Computed values

We ran rev-vdW-DF2 on wurtzite boron nitride and found that its energy relative to the P63/mmc structure is 14.20 meV/atom. When rhombohedral C (carbon) (No. 166) (initially R-3m, polymorph 1) is calculated with PET-OMat-S (machine-learned potential) (remark: doubtful: it includes the strain energy of another functional's geometry), the energy relative to the P63/mmc structure is -3.11 meV/atom.